| formula | symmetry | theory | E_form [eV/atom] | measured |
|---|---|---|---|---|
| ReSiN2 | R-3m, rhombohedral | DFT (r2SCAN) | -0.79 | - |
| Cs2CdSe2O6 | R-3m, rhombohedral | hybrid DFT (HSE06) | -1.27 | - |
| AuLiS2 | C2/m, monoclinic | DFT (r2SCAN) | -0.60 | - |
| In2S3 | R3m | rev-vdW-DF2 | -0.59 | In2S3 (I41/amd): formation enthalpy = -355.6 kJ/mol (298 K) |
| ordered SrMg1.5Zn0.5 | P63/mmc, hexagonal | DFT (r2SCAN) | -0.12 | - |
| AgThAsO | P4/nmm, tetragonal | hybrid DFT (HSE06) | -1.99 | - |
| CuLaSi3 | I4mm, tetragonal | r2SCAN+rVV10 | -0.44 | - |
| GaTeCl | Pnnm, orthorhombic | HSE06+D3 | -0.83 | - |